DFT results

Task: estimate the HSE03 result for Ca<sub>2</sub>TiSnO<sub>6</sub> in P4/mmm.
Answer: calculated lowest direct bandgap 3.824 eV